DFT results

Crystal	System	Functional	Substitution energy [eV]
CaF2-type CoSi$_2$	Ni$_{Co}$, 1/8 substitution	r2SCAN meta-GGA	-0.2